Calculated properties

r2SCAN meta-GGA predicts that a neutral missing zirconium atom (8-fold site) in hexagonal Bi3In3Zr10 (space group P-62m) (32-atom supercell, elemental reference states) has a formation energy E_f of 1.66 eV.
DFT-LDA gives Hg substituting for Zn in ScPt6Zn (space group P4/mmm) (1 in 4) (remark: doubtful: it includes the strain energy of another functional's geometry) an energy of substitution of 1.48 eV.
HSE12s gives a 2D sheet of ordered Hf0.5Zr0.5TaSe4 a workfunction of 4.98 eV.
HSE12s gives a (110) slab of monoclinic Nb10Ta (space group C2/m) (9.6 Å slab) a workfunction of 3.50 eV.
DFT (PBEsol) gives a (010) slab of monoclinic AlCdCuTe3 (space group Cm) (6.5 Å slab) a calculated lowest direct bandgap of 0.718 eV.
PBEsol+DMFT gives a neutral missing nickel atom (next to 6 Co, 3 In and 2 Sb) in hexagonal InNi2Co2Sb (space group P-6m2) (periodic cell with 36 atoms) (remark: not the ground state) a highest long-lived on-site d-electron moment in the paramagnetic (PM) phase of 0.722 Bohr magnetons and a maximum instantaneous local moment of a d shell of 1.535 Bohr magnetons.
PBEsol+D3(BJ) predicts that monoclinic Ga3In12Si2N13 (space group C2) (widely separated impurity pair) has a total magnetic moment per cell of 1.925 Bohr magnetons and a largest single-site spin moment (m_max) of 0.143 Bohr magnetons.
HSE12 predicts that a (100) slab of monoclinic Al2S3 (space group C2/m) (7.4 Å slab) (remark: doubtful: it includes the strain energy of another functional's geometry) has a surface formation energy of 0.15 J/m².
HSE06 hybrid DFT predicts that Ni substituting for V (site 2 of 2) in V4AuC2S (space group P-6m2) (1 in 16) has an energy of substitution of 1.78 eV.
HSEsol predicts that a sheet of MoSeTe has a calculated largest energy gap near the Fermi level of 1.702 eV and a calculated occupied-unoccupied gap of 1.702 eV.
HSE06 hybrid DFT predicts that a (10-10) slab of hexagonal close-packed Ba (15.0 Å slab) has an average DOS within approximately ±0.2 eV of the Fermi level of 1.354 states/eV per atom.
r2SCAN meta-GGA predicts that the (100) surface of CsLiCdTe2 (space group I-4m2) (11.5 Å film) has an ionization potential of 4.56 eV.
DFT (PBEsol) gives tetragonal ordered PbS0.25Se0.25Te0.5 (space group P4mm) a lattice parameter along the a axis of 4.426 Å, a c of 12.41 Å, a density of 8.164 g cm⁻³, a mean nearest-neighbor separation of 3.000 Å and a mean separation ⟨d⟩ between lead and its 6 closest neighbors of 3.123 Å.
r2SCAN+SOC predicts that a neutral missing nitrogen atom in cubic Al2Hf6N (space group Fm-3m) (36-atom supercell, elemental reference states) (remark: doubtful: it includes the strain energy of another functional's geometry) has a formation energy E_f of 3.42 eV.
HSE06 hybrid DFT predicts that monoclinic Ir8RhTi3 (space group P2/m) has an average DOS within approximately ±0.4 eV of the Fermi level of 0.549 states/eV per atom.
DFT (PBEsol) predicts that a (110) slab of tetragonal VTi2Zr2N5 (space group I4mm) (4.4 Å slab) has a surface formation energy of 1.42 J/m².
DFT (PBEsol) gives a (110) slab of inverse Heusler AlCoFe2 (9.9 Å slab) a workfunction of 4.86 eV.
r2SCAN meta-GGA gives a neutral missing carbon atom (next to 1 Mo, 2 Ti and 3 Zr) in monoclinic MoTiZr2C4 (space group C2/m) (32-atom supercell, elemental reference states) a formation energy E_f of 0.49 eV.
HSE06 hybrid DFT gives cadmium-site mercury (site 2 of 3) in monoclinic Cd3LiKO4 (space group Cm) (doped with 11.1% mercury) a lattice parameter along the a axis of 11.87 Å, a unit cell dimension b of 3.619 Å, a c of 8.605 Å, an average distance from the dopant site to its 4 nearest neighbors of 2.269 Å and a volumetric strain based on volume per atom of 0.594 %.
r2SCAN meta-GGA predicts that tetragonal Co4Ru2WNb (space group P4mm) has a lattice parameter along the a axis of 3.695 Å, a c of 7.325 Å, a density of 11.87 g cm⁻³, a mean nearest-neighbor separation of 2.549 Å and a mean separation ⟨d⟩ between niobium and its 12 closest neighbors of 2.625 Å.
r2SCAN-L predicts that hexagonal Mo6BaKTe6 (space group P-6) has a ΔEf of -0.64 eV/atom.
HSEsol predicts that Co substituting for Ni in BaSrNiMoO6 (space group F-43m) (1 in 4) has a calculated largest energy gap near the Fermi level of 1.838 eV, a calculated occupied-unoccupied gap of 1.838 eV, a total magnetic moment per cell of 7 Bohr magnetons and a largest single-site spin moment (m_max) of 1.721 Bohr magnetons.
r2SCAN meta-GGA predicts that rhombohedral MnPbMg2O6 (space group R3) has a lattice parameter along the a axis of 5.180 Å and a c of 13.88 Å.
OFR2 gives V2W (space group P63/mmc) an average DOS within approximately ±0.4 eV of the Fermi level of 0.757 states/eV per atom.
DFT (PBEsol) gives cobalt-site ruthenium in trigonal InAgAu2Co (space group P3m1) (1 in every 6 substituted) (remark: doubtful) a total magnetic moment per cell of 6.715 Bohr magnetons.
HSE06 hybrid DFT predicts that Li substituting for Pd (11-fold site) in Pd2Ge (space group P31m) (1 in 18) has an energy of substitution of -0.03 eV.
DFT (PBEsol) gives a neutral missing nitrogen atom (site 3 of 4) in trigonal ordered Ga1.5Al1.5N2P (space group P3m1) (periodic cell with 36 atoms) an average DOS within approximately ±0.4 eV of the Fermi level of 0.129 states/eV per atom.
DFT (PBEsol) predicts that a neutral boron interstitial in orthorhombic Mn (space group Cmcm) (periodic cell with 24 atoms) has a maximum host-atom displacement of 0.409 Å.
HSE06 hybrid DFT predicts that a neutral selenium-on-chromium antisite in cubic CrSbSe (space group P2_13) (periodic cell with 24 atoms) has a calculated largest energy gap near the Fermi level of 0.588 eV, a calculated occupied-unoccupied gap of 0.000 eV, a total magnetic moment per cell of 22 Bohr magnetons and a largest single-site spin moment (m_max) of 3.452 Bohr magnetons.
GW (G0W0 from r2SCAN) gives a neutral Al vacancy in CaAl2S2Se2 (space group Cccm) (56-atom cell) (remark: doubtful) a calculated largest energy gap near the Fermi level of 1.645 eV.
r2SCAN meta-GGA predicts that hexagonal Mn3Zr3Ge2Si (space group P-62m) (remark: doubtful) has a ΔEf of -0.76 eV/atom.
DFT (PBEsol) gives a (110) slab of cubic NiRuSc2 (space group Fm-3m) (6.7 Å slab) a workfunction of 4.11 eV.